Computed values

[rev-vdW-DF2] Al3Y (Pm-3m), fixed Mg3Y cell (remark: without LO-TO splitting): highest optical phonon frequency at Γ = 176 cm⁻¹
[MACE-MPA-0+D3(BJ) (machine-learned potential)] plumbic chloride (C2/c), at p = 3 GPa: frequency of the lowest Γ-point optical mode (negative values denote imaginary frequencies) = 46.40 cm⁻¹
[PBEsol] Mg2PtPd (I4/mmm) (remark: without LO-TO splitting): highest optical phonon frequency at Γ = 330 cm⁻¹
[HSE06] ordered Mg0.2Cd0.4Hg0.4Te (Imm2): calculated minimum direct energy gap = 1.039 eV
[TASK] zinc-blende BeS (F-43m), at 3 GPa: calculated minimum direct energy gap = 7.026 eV
[r2SCAN+SOC] NiGaO3 (P6_3/mmc), biaxially strained by +1% in the (11-20) plane: density of states N(E) averaged over approximately EF ± 0.2 eV = 0.239 states/eV per atom, largest atomic spin magnetic moment = 0.999 Bohr magnetons, max. abs. orbital moment on a single atom = 0.047 Bohr magnetons
[HSE12s+SOC] ordered Pb2SnS1.5Se1.5 (C2/m): calculated band gap = 0.00 eV
[PBEsol] ScB2C2 (I4/mcm): ΔHf = -0.41 eV/atom
[r2SCAN+D3(BJ)] CsH2P (Amm2): highest Gamma-point phonon wavenumber of the calculated cell = 2320 cm⁻¹
[PET-OMat-S (machine-learned potential)] Ni4Mg2In5Sn (P-42m): polycrystalline shear wave velocity = 2.192 km s⁻¹, ΘD (elastic) = 269.3 K
[r2SCAN] La3Tl2Ga (P-3m1): density of states N(E) averaged over approximately EF ± 0.2 eV = 0.697 states/eV per atom, G_Hill = 21.54 GPa, Young's modulus E in the Hill approximation = 56.95 GPa, second-order elastic constant C11 = 88.86 GPa, second-order elastic constant C12 = 39.76 GPa, second-order elastic constant C13 = 30.67 GPa
[Hartree-Fock] MgHfN2 (Pnma): calculated minimum direct energy gap = 9.725 eV
[HSE06+D3(BJ)] Sn3Pt2S8Se2 (P3m1): calculated band gap = 0.96 eV
[PBEsol] NiAs-type beryllium telluride: density of states N(E) averaged over approximately EF ± 0.2 eV = 0.166 states/eV per atom, ⟨vF⟩ = 5.661 10⁵ m/s, ΔE relative to the ZB phase = 421.2 meV atom⁻¹
[HSE06] Mo2Ge (P-3m1): calculated band gap = 0.00 eV
[PET-OMat-S (machine-learned potential)] WTiC2 (P-6): ΔHf = -0.07 eV/atom
[r2SCAN] magnesium hexafluorostannate (Fm-3m): volumetric mass density = 3.492 g cm⁻³, average nearest-neighbor distance ⟨dNN⟩ = 1.965 Å, unit cell dimension a = 7.878 Å, average distance from the Mg site to its 6 nearest neighbors = 1.975 Å
[HSE06] Zn2ZrTi (P4mm): density of states N(E) averaged over approximately EF ± 0.2 eV = 0.536 states/eV per atom, ⟨vF⟩ = 4.224 10⁵ m/s
[r2SCAN] silicon(IV) selenide (I-42d), biaxially strained by +1.2% in the (001) plane: calculated minimum direct energy gap = 2.971 eV
[r2SCAN] hexagonal diamond Si (P63/mmc), -0.75% biaxial strain in the (0001) plane: unit cell dimension a = 3.801 Å, unit-cell parameter c = 6.352 Å, volumetric mass density = 2.348 g cm⁻³, average nearest-neighbor distance ⟨dNN⟩ = 2.339 Å, distance from silicon to the closest atom in its first coordination shell = 2.339 Å, maximum distance from Si to its first-shell neighbors = 2.367 Å [measured: unstrained Si (amorphous): density = 2.3 g/cm³ (298 K); unstrained Si (δ-Si, α-La type, P63/mmc): a = 3.8, c = 6.28 Å (decompressed from β-Si)]
[OFR2] CuPt3Al8 (Pm-3m): ΔHf = -0.74 eV/atom
[PET-OMat-S (machine-learned potential)] Ag2ZnGeTe4 (I-4): ΔHf = -0.20 eV/atom
[r2SCAN+D4] CsKH2I4 (I422): ΔHf = -1.04 eV/atom
[PBEsol] HfZnNiAl (F-43m): density of states N(E) averaged over approximately EF ± 0.2 eV = 0.369 states/eV per atom, ⟨vF⟩ = 6.043 10⁵ m/s, G_Hill = 48.97 GPa, Young's modulus E in the Hill approximation = 132.2 GPa, second-order elastic constant C11 = 185.9 GPa, second-order elastic constant C12 = 126.6 GPa